Compound	Space group	System	experimental value	Method	Result
rhombohedral ordered Ge<sub>0.125</sub>Si<sub>0.875</sub>	#160	-	-	GGA-PBEsol	average electron effective mass 0.26 m_0
monoclinic Al<sub>4</sub>Ni<sub>2</sub>NbTa	#8	at 5 GPa	-	RPBE	D(E) averaged from about 0.2 eV below to about 0.2 eV above E<sub>F</sub> 0.783 states/eV per atom
L10 FeNi	-	-	a = 2.533, c = 3.582 Å (tetrataenite, X-ray diffraction); FeNi (tetrataenite, P4/mmm): density 8.275 g/cm³ (calculated from cell)	GGA-PBE	cell parameter a 2.516 Å; c lattice constant 3.573 Å; crystal density 8.410 g/cc; mean nearest-neighbour distance 2.516 Å; shortest Fe–neighbor distance in the first coordination shell 2.516 Å; maximum first-shell bond length around iron 2.521 Å
hexagonal NbScP<sub>2</sub>Cl<sub>2</sub>	#187	-	-	PBE+D3(BJ)	cell volume per atom 18.8 Å³/atom